Simulation summary

| compound | space group | functional | minimum optical phonon frequency ω_min at the Γ point (imaginary modes negative) [cm⁻¹] |
|---|---|---|---|
| rhombohedral Y2SiS | #166 | HSEsol | 138.2 |
| monoclinic InPS2Se2 | #5 | r2SCAN | 52.87 |